[r2SCAN] Sc9ZrAl2 [P4/mmm]: electron population outside the atomic regions per formula unit = 0.30
[r2SCAN shifted to the HSE06 gap] PbBi2Ta2O9 [Cmcm]: zero-frequency electronic refractive index = 2.32, ε_∞ = 5.37, refractive index at a wavelength of 589 nm = 2.39, static electronic birefringence = 0.068, optical anisotropy Δn (589 nm) = 0.076, ν_d = 24
[r2SCAN+rVV10] barium triselenide [P21212]: bulk modulus divided by modulus of rigidity = 1.65, compressional wave velocity = 3.32 km s⁻¹, S-wave velocity V_S = 1.92 km s⁻¹, mean sound velocity v_m = 2.13 km s⁻¹, T_Debye = 204 K, κ_ph,min = 0.41 W/m-K
[r2SCAN] ScRuSi [P-62m]: Ru quadrupolar coupling magnitude = 91.4 MHz, highest nuclear quadrupole resonance frequency of ruthenium = 26.8 MHz
[r2SCAN+rVV10] (NH4)2ReI6 [P4/mnc]: average Bader volume of N = 16.3 Å³, average Bader volume of H = 3.4 Å³, average Bader volume of Re = 17.3 Å³, average Bader volume of I = 46.1 Å³
[r2SCAN] Co6Ge5 [C2/m]: g(E_F) = 0.43 per eV per atom
[r2SCAN] TbPdZn [P-62m]: wavelength of the reflectance dip = 390 nm, reflectance at the dip = 43 %
[r2SCAN] filled skutterudite NdPt4Ge12: unscreened Drude plasma frequency ħω_p = 3.66 eV, lowest-energy plasmon = 17.26 eV, total solar absorptance of an opaque surface = 39 %, daylight transmission at 10 nm thickness = 26 %, interband ε_2 averaged over 800–2500 nm = 50